Within r2SCAN+SOC, orthorhombic cesium mercury chloride Cs2HgCl (space group Cmcm) is found to have a cell volume per atom of 46.9 Å^3/atom.